First-principles data

HSE06+rVV10 on r²SCAN+rVV10 geometries run on one Ru atom on substrate-free monolayer 1H-WSe2 with an isolated O_Se point defect in the top Se sublayer (remark: not checked against measurements; assumes that the spin changes freely; a lower state that displaces an atom of the sheet isn't counted) finished: barrier to cross the sheet from its most stable binding site = 1.75 eV
HSE06+rVV10 on r²SCAN+rVV10 geometries run on one Y atom on a free-standing octahedral (1T) PtS2 monolayer missing one S atom from its upper face (remark: not checked against measurements) finished: barrier to cross the sheet from its most stable binding site = 2.16 eV
RPBE on r²SCAN+rVV10 geometries run on one Zn atom on a free-standing octahedral (1T) SnS2 monolayer missing one S atom from its upper face (remark: not checked against measurements; may not be converged; a lower state that displaces an atom of the sheet isn't counted) finished: barrier to cross the sheet from its most stable binding site = 1.75 eV
HSE06+rVV10 on r²SCAN+rVV10 geometries run on one Ru atom on free-standing monolayer GaS with one S vacancy in the upper face (remark: not checked against measurements; the highest hop lies on one face, not in the crossing; leaving the opening costs more) finished: barrier to cross the sheet from its most stable binding site = 5.35 eV